DFT results

aluminum arsenide (AlAs) [F-43m], recoil event initiated on the aluminum sublattice, one 17.2 eV recoil event along [1 1 0.17] in a 144-atom cell at 0 K, 4-fold coordinated by As, launched 28° from the vector to a bonded neighbour, initial line of flight passing 0.5 Å from the Al atom 4.0 Å ahead
functional: r2SCAN molecular dynamics
distance of the struck atom from its site (at 36.48 fs): 2.57 Å
distance of the struck atom from its site (at 54.83 fs): 3.44 Å
distance of the struck atom from its site (at 81.4 fs): 3.94 Å
distance of the struck atom from its site (at 123.01 fs): 4.69 Å
distance of the struck atom from its site (at 184.17 fs): 5.00 Å
distance of the struck atom from its site (at 273.57 fs): 5.15 Å

gallium phosphide (GaP) [F-43m], recoil event initiated on the gallium sublattice, struck atom bonded to 4 P, 14.3 eV transferred, single event, 144 atoms per cell, 0 K, initial momentum ~3° off [110] and 38° off the direction to a bonded atom, Ga lying 3.9 Å downrange at a lateral offset of 0.2 Å
functional: r2SCAN molecular dynamics
distance of the struck atom from its site (at 6.61 fs): 0.41 Å
distance of the struck atom from its site (at 8.46 fs): 0.52 Å
distance of the struck atom from its site (at 12.3 fs): 0.74 Å
distance of the struck atom from its site (at 18.58 fs): 1.07 Å
distance of the struck atom from its site (at 25.54 fs): 1.40 Å
distance of the struck atom from its site (at 38.59 fs): 1.93 Å

tungsten diselenide (WSe2), recoil event initiated on the tungsten sublattice, 2H polytype, 6-fold Se-coordinated, 150-atom supercell at 0 K, r2SCAN+rVV10 lattice constants, recoil ~3° off a bond axis, pointing towards that neighbour, 3° from the nearest bond direction, 131° from the c axis, impact parameter 0.1 Å to the Se atom 2.5 Å ahead, single trajectory at a 17.2 eV recoil
functional: r2SCAN molecular dynamics
distance of the struck atom from its site (at 10.64 fs): 0.44 Å
distance of the struck atom from its site (at 13.53 fs): 0.55 Å
distance of the struck atom from its site (at 19.99 fs): 0.76 Å
distance of the struck atom from its site (at 30.05 fs): 0.98 Å
distance of the struck atom from its site (at 41.95 fs): 1.13 Å
distance of the struck atom from its site (at 63.19 fs): 1.32 Å